compound & symmetry & case & theory & remark & result & measured \\
\hline
hcp scandium & P63/mmc, No. 194 & - & DFT-LDA & - & electronic density of states near the Fermi level (within about 0.2 eV) 2.032 states/eV per atom & - \\
Mo3TeSe5 & - & sheet & DFT (PBEsol) & doubtful: the cell and its end members may not have kept one structure & mixing energy relative to isostructural MoTe2 and MoSe2 sheets 5.940 meV/atom & - \\
zinc blende gallium phosphide(110) slab & F-43m, No. 216 & film thickness 15.6 Å & DFT (PBE) & - & E_vac − E_VBM 5.30 eV & ionisation energy 5.98 eV (single crystal, (110) face, 1x1 surface) \\
PtPdSi2 & Pmn21 & (100) surface, 5.4 Å film & DFT (PBE) & - & surface formation energy 1.35 J/m² & - \\
orthorhombic AgCu2Pt(110) slab & Pmm2, No. 25 & film thickness 6.6 Å & EAM (force field) & - & surface formation energy 1.60 J/m² & - \\
rhombohedral HgTe2Zn(11-20) slab & R3m, No. 160 & film thickness 4.5 Å & DFT (PBE) & - & E_vac − E_VBM 5.27 eV & - \\
Janus PtSSe & P3m1, No. 156 & 2D form, 3L & DFT-LDA & doubtful & electronic density of states near the Fermi level (within about 0.2 eV) 0.170 states/eV per atom & - \\
monoclinic AlAsGaSb & Pm, No. 6 & - & PET-OMat-S+D3(BJ) (machine-learned potential) & - & V/N 25.9 A^3/atom & - \\
monoclinic Au2Ni3Sn2 & C2/m, No. 12 & - & DFT (PBE) & - & formation energy per atom -0.01 eV atom⁻¹ & - \\
trigonal Al2Ga3N6Sc(10-10) slab & P31m, No. 157 & film thickness 9.8 Å & DFT (PBE) & - & surface formation energy 1.86 J/m² & - \\
tetragonal FeLiP(100) slab & P4/nmm, No. 129 & film thickness 3.6 Å & r²SCAN+rVV10 & doubtful: it includes the strain energy of another functional's geometry & surface formation energy 1.85 J/m² & - \\
trigonal As2GaIn2Sb & P3m1, No. 156 & - & DFT (PBE) & - & V/N 29.9 A^3/atom & - \\
monoclinic AlGa2InP4 & Pm, No. 6 & - & PET-OMAD-S (machine-learned potential) & - & V/N 21.5 A^3/atom & - \\
trigonal Al2C2TiW3 & P3m1, No. 156 & - & DFT (PBE) & - & electronic density of states near the Fermi level (within about 0.4 eV) 0.446 states/eV per atom & - \\
hexagonal AlRh3 & P63/mmc, No. 194 & - & BLYP & - & electronic density of states near the Fermi level (within about 0.2 eV) 0.795 states/eV per atom & - \\
InF3 & R-3c & - & r2SCAN meta-GGA & - & computed largest energy gap near the Fermi level 5.133 eV; computed gap between the highest occupied and lowest unoccupied levels 5.133 eV & band gap 8.2 eV \\
tetragonal CoFe2Ni(110) slab & P4/mmm, No. 123 & film thickness 6.1 Å & MACE-MPA-0 (machine-learned potential) & - & surface formation energy 2.10 J/m² & - \\
orthorhombic Mg2O3Zn(001) slab & Immm, No. 71 & film thickness 4.5 Å & DFT (PBEsol) & - & E_vac − E_VBM 3.96 eV & - \\
monoclinic CdMgMo2O8 & P2, No. 3 & - & DFT (PBE) & - & mass density 5.240 g cm⁻³; average nearest-neighbor distance 1.877 Å; lattice parameter a 4.897 Å; cell parameter along the b axis 5.903 Å; lattice parameter c 5.006 Å; interaxial angle β in the conventional cell 90.51 deg & - \\
cubic AsIn4P3 & P-43m, No. 215 & - & DFT-LDA & - & V/N 25.6 A^3/atom & - \\
hexagonal MoSe8W3 & P-6m2, No. 187 & V_W^0 (site 2 of 2), 36 atoms/cell & DFT (PBE) & doubtful & total spin moment per cell 0.455 μB; maximum site-projected spin moment 0.073 μB & - \\
triclinic HfO8Sn2Zr & P-1, No. 2 & - & optB88-vdW & doubtful: it includes the strain energy of another functional's geometry & formation energy per atom -2.83 eV atom⁻¹ & - \\
zinc blende aluminum phosphide(110) slab & - & film thickness 9.7 Å & DFT-LDA & - & E_vac − E_CBM 5.06 eV & - \\
rhombohedral scandium aluminate & R32, No. 155 & - & DFT (PBE) & - & mean high-frequency relative permittivity 4.128 & - \\